According to PBEsol, the band of the symmetric Hf-Cl stretch of Cl bonded to Hf (one mode per cell) at the reacting site after the step Si-H* + HfCl4 → Si-HfCl3* + HCl on hydrogen-terminated silicon (111) with one hydrogen atom on every surface atom (1.2 nm² cell) (remark: the product may have lower forms) has a ν̃_harm of 382 cm^-1.